compound & system & method & remark & result \\
\hline
bilayer of α-In2Se3-type Ga2S3 (fourfold side down) in AbBcA CbBaC stacking & stacking listed bottom to top, anions in uppercase & HSE06 on r²SCAN+rVV10 geometries & not checked against measurements & calculated VBM–CBM gap 1.1 eV \\
Sr-doped polar orthorhombic HfO$_{2}$ (Pca2₁) with Sr on 9.38% of cation sites and charge-compensating vacancies on 4.69% of O sites & fully relaxed, single Hf$_{29}$Sr$_{3}$O$_{61}$ SQS & HSE06 hybrid DFT & not checked against measurements; the polar phase is strongly distorted & calculated VBM–CBM gap (counting any defect levels) 5.6 eV \\
AlN, layered hexagonal, buckling suppressed by constraint, B dopant on 8.33% of cation sites & in-plane lattice fixed to that of wurtzite (0001) at -3% biaxial strain, one Al$_{44}$B$_{4}$N$_{48}$ special quasirandom structure & r2SCAN meta-GGA & the same calculation in HSE06 missed its lab check & calculated VBM–CBM gap (counting any defect levels) 4.3 eV \\
polar orthorhombic (Pca21) ZrO$_{2}$ with Al on 3.12% of the cation sites and F on 1.56% of the anion sites & zero pressure, single Zr$_{31}$AlO$_{63}$F SQS realization, lowest switching path found with all atoms free to move independently, 32 f.u. & HSE06 on r²SCAN+rVV10 geometries & - & calculated VBM–CBM gap (at the transition state) 5.7 eV \\
wurtzite GaN with 8.33% Lu on the cation sublattice & fully relaxed, single Ga$_{44}$Lu$_{4}$N$_{48}$ SQS & HSE06 hybrid DFT & this method missed its lab check & calculated VBM–CBM gap (counting any defect levels) 3.2 eV \\
halite-structured GaN with a cation-site Zn occupancy of 4.17% and an anion-site O occupancy of 4.17% & fully relaxed, single Ga$_{46}$Zn$_{2}$N$_{46}$O$_{2}$ SQS & DFT (PBEsol) & the same calculation in HSE06 missed its lab check & calculated VBM–CBM gap (counting any defect levels) 0.6 eV \\
perovskite SrTiO$_{3}$:Zn (1 Zn_Sr per 4 f.u.) & stress-free, space group Pm & DFT (PBEsol) & not checked against measurements & calculated VBM–CBM gap 2.4 eV \\
5-layer stack of GaSe in AbbA CaaC AbbA CaaC AbbA stacking & stacking listed bottom to top, anions in uppercase & r²SCAN+rVV10 & not checked against measurements & calculated VBM–CBM gap 1.6 eV \\
undoped tetragonal Hf$_{0.5}$Zr$_{0.5}$O$_{2}$ (P42/nmc) with charge-uncompensated vacancies on 1.56% of O sites & polar-phase (111) in-plane lattice, ε$_{∥}$ = -2%, this phase in its lowest-energy epitaxial orientation, single quasirandom Hf$_{16}$Zr$_{16}$O$_{63}$ supercell & HSE06 on r²SCAN+rVV10 geometries & not checked against measurements; the tetragonal cell is distorted, and is tetragonal only on average & calculated VBM–CBM gap (counting any defect levels) 2.3 eV \\
La,Sc-codoped t-HfO$_{2}$ (P42/nmc) with 3.12% La and 3.12% Sc on the cation sublattice and 1.56% of O sites vacant for charge compensation & fully relaxed, single Hf$_{30}$LaScO$_{63}$ SQS & r2SCAN meta-GGA & not checked against measurements; the tetragonal cell is distorted, and is tetragonal only on average & calculated VBM–CBM gap (counting any defect levels) 4.7 eV \\
Sc-doped polar orthorhombic ZrO$_{2}$ (Pca2₁) with Sc on 6.25% of cation sites and charge-compensating vacancies on 1.56% of O sites & uniform switching with polar-spacer interchange, (111) film, ε$_{biax}$ = -2%, one quasirandom Zr$_{30}$Sc$_{2}$O$_{63}$ cell & HSE06 on r²SCAN+rVV10 geometries & - & calculated VBM–CBM gap (at the transition state) 5.2 eV \\
rock salt Ga0.75Sc0.25N with Y on 8.33% of the cation sites & stress-free, one quasi-random Ga32Sc12Y4N48 cell & HSE06 on r²SCAN+rVV10 geometries & this method missed its lab check & calculated VBM–CBM gap (counting any defect levels) 2.5 eV \\
monoclinic (P21/c) ZrO2 with In on 3.12% of the cation sites and Nb on 3.12% of the cation sites & stress-free, one quasi-random Zr30InNbO64 cell & r2SCAN meta-GGA & not checked against measurements & calculated VBM–CBM gap (counting any defect levels) 3.5 eV \\
Sr-doped polar orthorhombic HfO$_{2}$ (Pca2₁) with Sr on 3.12% of cation sites and charge-compensating vacancies on 1.56% of O sites & zero pressure, single Hf$_{31}$SrO$_{63}$ SQS realization, uniform (no nucleation or domain walls) switching via Pbcm with through-plane O displacement past the cations & HSE06 on r²SCAN+rVV10 geometries & - & calculated VBM–CBM gap (at the transition state) 5.0 eV \\
Lu- and Ta-codoped o-HfO$_{2}$ (Pca2₁), Lu at 12.5% and Ta at 12.5% of the cation sublattice & unstressed, a single quasi-random Hf$_{24}$Lu$_{4}$Ta$_{4}$O$_{64}$ supercell, uniform P reversal in which polar and spacer layers trade places & HSE06 on r²SCAN+rVV10 geometries & another path to the same state is lower & calculated VBM–CBM gap (at the transition state) 5.7 eV \\
wurtzite AlN with Sr on 8.33% of the cation sites and Si on 8.33% of the cation sites & stress-free, one quasi-random Al40Sr4Si4N48 cell & HSE06 hybrid DFT & this method missed its lab check & calculated VBM–CBM gap (counting any defect levels) 4.1 eV \\